With r2SCAN on HSE06 geometries, we obtain for Ta on Hf's site next to Zr on Hf's site in monoclinic HfO2 in P21/c (charge -1, spin 1, about C1 symmetry, nucleus: O with 2 Hf at 2.00 to 2.08 Å and 1 Ta at 2.12 Å, 2.12 Å from the atom with the most spin) a quadrupole coupling eQVzz/h of ¹⁷O of -1.51 MHz and a net spin on the atom (in its Voronoi cell) of 0.077 electrons.
Calculations on the magnesium–magnesium complex (Mg(Al)–Mg(Al)) in alpha-aluminum oxide (charge +1, spin 3/2, about C1 symmetry, nucleus: O with 4 Al at 1.87 to 2.03 Å, 3.84 Å from the atom with the most spin) with r2SCAN on HSE06 geometries (remark: the ground state is unsure) yield a quadrupole coupling eQVzz/h of ¹⁷O of 1.19 MHz and a net spin on the atom (in its Voronoi cell) of 0.095 electrons.